Simulation summary

| crystal | space group | method | bulk modulus [GPa] |
|---|---|---|---|
| LaLuScCu3 | I4/mmm, no. 139 | MACE-MPA-0 (machine-learned potential) | 70 |
| ordered Mg4.5Cd0.5In | P-3m1, no. 164 | DFT-PBEsol | 42 |
| ordered BeZn2SeTe1.5S0.5 | Cm, no. 8 | PET-OMat-S (machine-learned potential) | 54 |
| ZrAuZn2 | Fm-3m | DFT-HSE06 | 123 |